Formula, Case, Functional, Remark, IR intensity per cell with the field normal to the surface [km/mol]
Si(100)-2×1 saturated with one OH and one H per dimer (OH groups aligned on one side of the row), "band of the Mo-O stretch of O bonded to Mo and Si (mixed with the Si-O stretch of O bonded to Mo and Si; motion of the slab's own bonds; one mode per cell) at the reacting site after the step O-H* + MoO2Cl2 → O-MoO2Cl* + HCl, 1.2 nm² supercell", r²SCAN+rVV10, "not checked against measurements; this method's intensities are noisy on Si and Ge, and weak ones by twofold or more; the product may have lower forms", 0.4
amorphous SiO2 with 4.1 OH per nm², "band of the wag of CH2 bonded to C and N (2 modes per cell) at the reacting site after the step O-H* + O-Hf(NEtMe)3* → (O)2Hf(NEtMe)2* + HNEtMe (earlier: Hf(NEtMe)4 binds at O-H and loses NEtMe as HNEtMe), 1.5 nm² cell", r²SCAN+rVV10, "not checked against measurements; one small patch, and a learned potential made the glass; the product may have lower forms", 7.2